Computed values

With r²SCAN, we obtain for Ti2CoPt9 (P4/mmm) a net spin moment of 0.0 Bohr magnetons per atom.

Calculations on Ti8WBi2 (C2/m) with r²SCAN yield a net spin moment of 0.0 Bohr magnetons per atom.